Calculated properties

orthorhombic Au₁₀Cu₂La (Fmmm, No. 69) by r2SCAN meta-GGA → mean Bader basin volume (La) 20.5 Å³, mean Bader basin volume (Cu) 11.4 Å³, mean Bader basin volume (Au) 19.4 Å³
Cs2RuO4 (Pnma) by r2SCAN meta-GGA → mean Bader basin volume (Cs) 35.4 Å³, mean Bader basin volume (Ru) 12.6 Å³, mean Bader basin volume (O) 18.7 Å³
vasilite (Pd₁₆S₇) by r2SCAN meta-GGA → mean Bader basin volume (Pd) 15.8 Å³, mean Bader basin volume (S) 15.8 Å³
monoclinic BaPdScSe₃ (P2₁/m, No. 11) by r²SCAN+rVV10 → mean Bader basin volume (Ba) 26.4 Å³, mean Bader basin volume (Pd) 18.8 Å³, mean Bader basin volume (Sc) 10.8 Å³, mean Bader basin volume (Se) 31.4 Å³